Calculated properties

1. InGaZnO₄ in the amorphous phase, O atom (bonded to 2 Ga and 2 Zn at 1.96 to 2.09 Å), quenched sample no. 6, free of defects: LAK on r2SCAN geometries (remark: such values missed their lab check; a learned potential made the glass) ¹⁷O NMR quadrupolar coupling parameter C_Q 3.68 MHz